At the DFT (r2SCAN) level, the O 1s level in BaGe$_4$O$_9$ (P321) (reference: IrO2, in space group 136) shows a binding energy relative to the valence band maximum of 528.66 eV, a binding energy shift ΔE$_B$ of -1.34 eV, an initial-state shift of -3.45 eV and a final-state contribution to the CLS of 2.11 eV.
According to hybrid DFT (HSE06), the Ta 4f7/2 core level of GdTaO4 (P2/c) has a binding energy relative to the valence band maximum of 22.50 eV.
According to hybrid DFT (HSE06), the Ga 2p3/2 level in InGa$_7$O$_{12}$ (P-1) has a binding energy relative to the valence band maximum of 1111.85 eV.
According to DFT (r2SCAN), the Nb 3d level in monoclinic wolframite ScNbO$_4$ (reference: niobium, in space group 229) has a binding energy relative to the valence band maximum of 204.58 eV, a binding energy shift ΔE$_B$ of 2.28 eV, an initial-state shift of 0.45 eV and a final-state contribution to the CLS of 1.83 eV.